First-principles data

crystal  symmetry  functional  mixing enthalpy with respect to P1 In5SnSb3Te and P1 In5SnAs3Te [meV per atom]
In5SnSb2AsTe  P1, No. 1  DFT-PBEsol  2.277